First-principles data

Sn₃Co₂La₉ (P3̄m1), neutral La vacancy (13-fold site), 28-atom supercell, referenced to the pure elements by HSE06 (remark: doubtful: it includes the strain energy of another functional's geometry) => defect formation enthalpy ΔHf 1.26 eV
Sn₄Mn₄Y₃ (Immm) by HSE06 => net magnetic moment μ 1.49 Bohr magnetons per atom